r²SCAN gives calcium metagermanate perovskite (001) [Pnma] a specific surface energy of 1.3 J m⁻².
r²SCAN gives orthorhombic Y2Si (021) [Cmcm] (another cut) a specific surface energy of 1.1 J m⁻².
r²SCAN predicts that monoclinic AgMgGaSe3 (010) [Cm] has a specific surface energy of 0.3 J m⁻².
r²SCAN+rVV10 gives the (010) surface of ThSc3P4 [Cmmm] a specific surface energy of 1.0 J m⁻².
r²SCAN gives the (001) surface of Sn7W8TcO32 [C2] a specific surface energy of 0.5 J m⁻².
r²SCAN predicts that the (0001) surface of LaScCu4 [P6/mmm] has a specific surface energy of 1.2 J m⁻².
r²SCAN predicts that monoclinic Sc4Te3S2 (101) [C2/m] has a specific surface energy of 0.5 J m⁻².
r²SCAN gives orthorhombic PbAl2S4 (001) [Cccm] a specific surface energy of 0.2 J m⁻².
r²SCAN+rVV10 predicts that the (30-1) surface of Cd2Si2As3P [C2] has a specific surface energy of 0.8 J m⁻².
r²SCAN gives cubic ScNi4Zn (210) [F-43m] (no spin) a specific surface energy of 2.2 J m⁻².
r²SCAN gives orthorhombic Sr23Hf4SnO32 (001) [Cmmm] a specific surface energy of 0.7 J m⁻².
r²SCAN gives the (20-21) surface of LaRh6Sb4 [P-6m2] a specific surface energy of 1.1 J m⁻².
r²SCAN predicts that triclinic Pd13B2 (103) [P-1] has a specific surface energy of 1.6 J m⁻².
r²SCAN predicts that the (001) surface of FeRh6B3 [Cm] has a specific surface energy of 2.2 J m⁻².
r²SCAN gives monoclinic Zr8C3O2 (100) [C2/m] a specific surface energy of 1.6 J m⁻².
r²SCAN+rVV10 predicts that hexagonal CsThSe2 (10-12) [P63/mmc] has a specific surface energy of 0.6 J m⁻².
r²SCAN+rVV10 predicts that tetragonal Sc4AuGa3 (118) [P4/mmm] has a specific surface energy of 1.5 J m⁻².
r²SCAN predicts that cubic Sr3GaO (100) [Pm-3m] has a specific surface energy of 0.6 J m⁻².
r²SCAN+rVV10 gives monoclinic Sr2Pd2Sb (20-1) [C2/c] a specific surface energy of 0.9 J m⁻².
r²SCAN gives the (20-1) surface of NaBa17Cr12S36 [C2] a specific surface energy of 0.6 J m⁻².
r²SCAN predicts that a (111) slab of cubic FeSe2 (iron diselenide) [Pa-3] (no spin) has a specific surface energy of 1.2 J m⁻².
r²SCAN gives monoclinic HfZrCoAs (111) [P21/m] a specific surface energy of 1.6 J m⁻².
r²SCAN gives the (121) surface of Ba4SbCl5 [Immm] a specific surface energy of 0.2 J m⁻².
r²SCAN predicts that tetragonal ThRu2Ge2 (001) [I4/mmm] has a specific surface energy of 1.4 J m⁻².
r²SCAN gives hexagonal CaAl2P2 (20-21) [P63/mmc] (remark: may be polar) a specific surface energy of 1.0 J m⁻².
r²SCAN gives the (11-21) surface of TaRhGa [P-62m] a specific surface energy of 2.0 J m⁻².
r²SCAN gives orthorhombic SrRh2Ga2 (100) [Fddd] a specific surface energy of 1.3 J m⁻².
r²SCAN gives rhombohedral Sc2Zn16Ge (02-21) [R3m] a specific surface energy of 1.1 J m⁻².
r²SCAN+rVV10 gives the (10-14) surface of As2SeS2 [R-3m] (remark: perhaps lowered by a distortion) a specific surface energy of 0.2 J m⁻².
r²SCAN predicts that tetragonal HfNi4As2 (201) [P42/mnm] (no spin) has a specific surface energy of 1.6 J m⁻².
r²SCAN+rVV10 predicts that the (101) surface of Mg2CdSe3 [Cc] has a specific surface energy of 0.6 J m⁻².
r²SCAN gives rhombohedral Nb3N2 (10-14) [R-3c] a specific surface energy of 2.6 J m⁻².